At the rev-vdW-DF2 level, the reaction Ir(Me-amd)(CO)2* → Ir(Me-amd)(CO)* + CO* on Ir(111) precovered with 5.0 C2H5 per nm² (1.61 nm² cell, Me-amd: N,N'-dimethylacetamidinate) (remark: this method missed its lab check on clean surfaces' barriers) shows an activation energy from the adsorbed reactant of 0.32 eV, an energy of the activated complex relative to the reactant in the gas phase of -0.99 eV and a coverage-induced shift of the transition-state energy from its clean-surface value, both relative to the gas phase of 2.33 eV.